Computed values

| compound | symmetry | case | theory | remark | result |
|---|---|---|---|---|---|
| Al3Co2 | #166 | (10-11) surface plane, thickness t = 9.4 Å | MS-B86bl | - | workfunction 4.13 eV |
| lanthanum(III) tungstate (La2W3O12) | #15 | W-site Bi (4-fold site), on 1 of 6 sublattice sites | TM | - | total magnetic moment per cell 1 Bohr magnetons; highest spin magnetic moment among all atomic sites 0.186 Bohr magnetons |
| La6GeAs3S2 | #2 | As-site Si (site 2 of 2), on 1 of 9 sublattice sites | DFT-r2SCAN | - | substitutional energy 2.39 eV |
| ZnCuRhY3Mg3 | #143 | neutral Rh-on-Mg antisite defect, relative to the pure elements, supercell of 27 atoms | optB88-vdW | doubtful: it includes the strain energy of another functional's geometry | E_f -0.55 eV |
| BaMg2O3 | Immm | (100) surface, 5.3 Å film | HISS | - | computed direct gap E_g,dir 3.829 eV |
| SnPb3O6 | #148 | Pb-site In (site 1 of 2), with 8.33% indium | B1WC | doubtful | total magnetic moment per cell 1 Bohr magnetons |
| InLa8Mg2 | #12 | - | r²SCAN+SOC | - | density of electronic states g(E) within roughly 0.4 eV on either side of the Fermi level 1.077 states/eV per atom |
| Sc2VC2 | C2/c | - | DFT-PBEsol | - | bulk elastic modulus 142 GPa |
| VLuO3 perovskite | - | (001) surface plane, thickness t = 10.3 Å | PBEsol+DMFT | - | computed band gap E_g 0.54 eV |
| AmP | Fm-3m | (001) surface, 11.2 Å film | DFT-PBEsol | - | spin polarization near the Fermi level 99.32 %; highest spin magnetic moment among all atomic sites 5.838 Bohr magnetons |
| ordered Cd0.5Zn0.5S0.75Se0.25 | #160 | (11-20) surface plane, thickness t = 4.0 Å | DFT-PBEsol | - | VBM depth below vacuum 5.96 eV |
| In4PdY5 | #123 | (101) surface plane, thickness t = 13.8 Å | DFT-PBEsol | - | density of electronic states g(E) within roughly 0.2 eV on either side of the Fermi level 0.849 states/eV per atom |
| ordered Hg0.5Zn0.5S | #8 | - | DFT-HSE06 | - | atomic volume 22.7 Å³ per atom |
| Pd2GdO4 | #88 | neutral missing Gd atom, 28-atom supercell | DFT-PBEsol | - | mean outward displacement of first-shell atoms from the defect site 0.175 Å; displacement d_max of the most displaced host atom 0.217 Å |
| LuPb2 | I4/mmm | (101) surface, 10.9 Å film | r²SCAN+SOC | - | workfunction 3.77 eV |
| SnCdSCl2 | #63 | - | DFT-r2SCAN | doubtful | electron effective mass 0.76 m_0 |
| Ru3HfSc2 | #123 | neutral missing Sc atom, relative to the pure elements, supercell of 24 atoms | PET-MAD-S 1.6 (machine-learned potential) | - | E_f 5.08 eV |
| La3Rh2InGa2 | Amm2 | - | DFT (LDA) | - | density of electronic states g(E) within roughly 0.4 eV on either side of the Fermi level 0.790 states/eV per atom |
| PtSeTe | #164 | neutral Te-on-Pt antisite defect (next to 3 Se and 3 Te), 36-atom supercell | r²SCAN+D3(BJ) | - | density of electronic states g(E) within roughly 0.4 eV on either side of the Fermi level 0.329 states/eV per atom |
| AuTi2 | #139 | (001) surface plane, thickness t = 22.3 Å | HSE03 | - | density of electronic states g(E) within roughly 0.2 eV on either side of the Fermi level 0.860 states/eV per atom |
| ScSCl | #59 | Sc-site Sn, on 1 of 8 sublattice sites | MACE-MPA-0+D3(BJ) (machine-learned potential) | - | substitutional energy 4.40 eV |
| V3Mn | Fm-3m | (110) surface, 8.2 Å film | DFT-r2SCAN | - | density of electronic states g(E) within roughly 0.2 eV on either side of the Fermi level 1.070 states/eV per atom |
| merenskyite (palladium ditelluride) | - | Te-site Br, on 1 of 18 sublattice sites | DFT-r2SCAN | - | density of electronic states g(E) within roughly 0.4 eV on either side of the Fermi level 0.453 states/eV per atom |
| Co3Se4O10Cl2 | #12 | Co-site Fe (site 2 of 2), on 1 of 6 sublattice sites | r²SCAN+rVV10 | - | total magnetic moment per cell 19 Bohr magnetons; highest spin magnetic moment among all atomic sites 3.541 Bohr magnetons |